Calculated properties

1. ZnIn₂GeN₄ (No. 121): PBEsol (remark: doubtful) lattice thermal conductivity along the c axis at 300 K 39.87 W/(m K)
2. ordered Mg₀.₅Cd₀.₅Se₀.₅Te₀.₅ (No. 24): LDA computed band gap 1.18 eV
3. K₂ZnGeCl₆ (No. 146), under biaxial strain of +3% in the (101̄0) plane, other dimensions fixed: GLLB-SC computed smallest direct gap 6.332 eV
4. Ti2Ni2GeSi (R3m): SevenNet-l3i5 (machine-learned potential) volume 14.6 Å³/atom
5. RuPd₅ (No. 189): r2SCAN+rVV10 density of states within about 0.2 eV of the Fermi level 1.801 states/eV per atom
6. ordered Sc₀.₂₅In₀.₅Ga₀.₂₅N (No. 12), under biaxial strain of +3% in the (010) plane, other dimensions fixed: HSE06 computed band gap 1.47 eV
7. Cu₄As (No. 87), +2.4% [110] uniaxial strain, lateral dimensions fixed: HSE06 density of states within about 0.2 eV of the Fermi level 0.245 states/eV per atom, energy relative to the unstrained cell 3.515 meV/atom, uniaxial stress, positive in tension 3.442 GPa
8. LaRh₂Zn₃ (No. 191), -1% [11̄00] uniaxial strain: r2SCAN lattice constant a 5.396 Å, lattice constant c 4.112 Å, density 8.601 g/cm³, mean distance to the nearest neighbour 2.668 Å, shortest distance from Rh to its first shell of neighbours 2.583 Å, longest distance from Rh to its first shell of neighbours 2.583 Å
9. TiVW₂ (No. 123): SevenNet-l3i5 (machine-learned potential) elastic constant C44 51.77 GPa, Poisson's ratio (Hill average) 0.389, longitudinal speed of sound in a polycrystal 4.644 km/s, transverse speed of sound in a polycrystal 1.976 km/s, elastic Debye temperature 266.8 K
10. CTi₂ (No. 164): PBEsol density of states within about 0.2 eV of the Fermi level 0.758 states/eV per atom, mean Fermi velocity 2.465 10⁵ m/s
11. 1T-stannic selenide, +4.5% [112̄0] uniaxial strain, lateral dimensions fixed: rVV10 energy relative to the unstrained cell 13.89 meV/atom, uniaxial stress, positive in tension 3.411 GPa
12. Ga2BiSbS4 (P2): r2SCAN density 5.585 g/cm³, mean distance to the nearest neighbour 2.508 Å, lattice constant a 6.154 Å, lattice constant b 3.547 Å, lattice constant c 8.396 Å, β of the conventional cell 103.9 °
13. ordered NaIn₀.₅Ga₀.₅Se₂ (No. 82), 1.5 GPa: r2SCAN volume 26.7 Å³/atom
14. LaPdZnSi₂ (No. 119): HSE06 computed band gap 0.00 eV
15. NbRuSb half-Heusler: v2-sregTM computed smallest direct gap 1.559 eV
16. Ta3WCo2 (Fmm2): HSE06 volume 14.9 Å³/atom
17. Cu₂SnCl₆ (No. 146): r2SCAN+D3(BJ) lattice constant a 6.354 Å, lattice constant c 17.66 Å, density 3.700 g/cm³, mean distance to the nearest neighbour 2.249 Å, shortest distance from Cl to its first shell of neighbours 2.217 Å, longest distance from Cl to its first shell of neighbours 2.224 Å
18. ordered In₀.₂₅Ga₀.₅Al₀.₂₅As (No. 25), (100)-plane biaxial strain: +0.8%: r2SCAN lowest optical phonon at the zone centre (negative if imaginary) 57.27 cm⁻¹
19. CdHg₅Se₂Te₄ (No. 8): PBEsol formation energy -0.21 eV/atom
20. Cr₁₀MnCu (No. 12): r2SCAN+rVV10 (remark: doubtful) volume 13.5 Å³/atom
21. ordered Hf₀.₅Ti₁.₅MoPt (No. 107): r2SCAN volume 16.2 Å³/atom
22. Fr₂Ga₂Sb₂O (No. 12): r2SCAN+D3(BJ) lowest optical phonon at the zone centre (negative if imaginary) 38.50 cm⁻¹
23. diiron trioxide (Fe₂O₃) (No. 167): r2SCAN+SOC (remark: doubtful: the result may owe much to the strain of another method's geometry) net magnetic moment 1.61 μB/atom; vs lab value: saturation moment per atom = 0.002 μB (α (hematite), in a saturating field, along perpendicular to [111], weak ferromagnetic moment of canted antiferromagnet)
24. SrNiZnGe2 (I4mm): MACE-MPA-0 (machine-learned potential) bulk modulus 68 GPa